First-principles data

Formula  Space group  Case  Method  Result  lab value
La4AlPt3Ge4  C2  -  HSE  density of states within about 0.4 eV of the Fermi energy 0.496 states/eV per atom; enthalpy of mixing ΔH_mix from the I41md end members LaAlGe and LaPtGe 9.817 meV per atom  -
Mg4SeTe3  R3m  -  SCAN+rVV10  enthalpy of formation -1.06 eV atom⁻¹  -
Br6Cu2Mo  R-3, no. 148  (0001) plane strained biaxially by +1.2%  PBEsol+SOC  net magnetic moment μ 0.22 Bohr magnetons per atom  -
BaPdSn3  Fmm2, no. 42  -  r²SCAN  density of states within about 0.4 eV of the Fermi energy 0.381 states/eV per atom  -
PdIn  Pm-3m  -  r2SCAN+rVV10  volume 17.3 Å³ per atom  -
RbSiH2  C2  +1% biaxial strain in the (100) plane  r²SCAN  volume 24.5 Å³ per atom  -
magnesium metasilicate  R32, no. 155  at a pressure of 8 GPa  r²SCAN  min. optical phonon freq. at Γ (imag. as negative) 249.7 cm-1; isotropic average of the lattice thermal conductivity tensor at room temperature 25.09 W/m-K; in-plane (⊥ c) lattice thermal conductivity at room temperature 22.57 W/m-K; c-axis lattice thermal conductivity at room temperature 30.15 W/m-K; mean κ_lat of the monoisotopic crystal at room temperature 25.46 W/m-K  MgSiO3 (enstatite, Pbca) at ambient pressure: thermal conductivity 4.34 W/(m K) (293 K), thermal conductivity 4.47 W/(m K) (293 K)
Ag2GeHgS4  I-42m, no. 121  -  v2-sregTM  directionally averaged hole effective mass (harmonic mean) 0.242 m₀  -
Li2InAlSe4  I-4  -  r²SCAN  enthalpy of formation -1.16 eV atom⁻¹  -
ordered Ta5Mo0.5W0.5  C2/m, no. 12  (001) plane strained biaxially by -0.75%  GGA-PBEsol  volume 17.1 Å³ per atom  -
O6ScSr2Ta  P4/mmm, no. 123  fixed Ba2ScTaO6 cell  LAK  calculated smallest valence-to-conduction band gap at the same k-point 3.680 eV  -
AlLaSi  P6_3/mmc, no. 194  -  GGA-PBEsol  volume 22.3 Å³ per atom  -
PbS2Se3Zn4  R3m, no. 160  -  SG4  electron effective mass 0.94 m₀  -
Ga2Ge2O7  C2/m, no. 12  -  r²SCAN  enthalpy of formation -1.86 eV atom⁻¹  -
Ag2NiO2Se2Sr2  I4/mmm, no. 139  -  r²SCAN  net magnetic moment μ 0.19 Bohr magnetons per atom  -
CoNiO2  R-3m, no. 166  (0001) plane strained biaxially by +3.6%  optB88-vdW  density of states within about 0.2 eV of the Fermi energy 0.403 states/eV per atom; Fermi velocity averaged over the Fermi surface 2.339 10⁵ m/s; E_strain 22.27 meV per atom; average in-plane stress (tensile positive) 9.912 GPa  -